{"compound": "La-Mg-Ag-Zn compound La₄MgAgZn₂", "space_group": "#166", "method": "r2SCAN", "Drude plasma energy ħΩ_p [eV]": 2.94, "root mean square (RMS) electron velocity on the Fermi surface [×10⁵ m/s]": 2.95, "product of electrical resistivity ρ and carrier mean free path λ [×10⁻¹⁶ Ω m²]": 19.5, "ħω_p,min [eV]": 2.89, "largest principal value of ωp [eV]": 2.96, "figure of merit ρλ along the optimal transport axis [×10⁻¹⁶ Ω m²]": 18.9}
{"compound": "La₃EuO₄Cl₄", "space_group": "#25", "method": "r2SCAN", "atomic volume [Å³ per atom]": 19.2}